Calculated properties

PBEsol gives VRh2Ga (P4/mmm) a bulk modulus B of 235 GPa.
MACE-MPA-0 (machine-learned potential) gives PdPt2Ni5 (Cmmm) a bulk modulus B of 205 GPa.
PBEsol predicts that CaRu4Sn6 (I-42m) has a bulk modulus B of 123 GPa.
PBEsol gives Fe6BSiGe (P-6) a bulk modulus B of 212 GPa.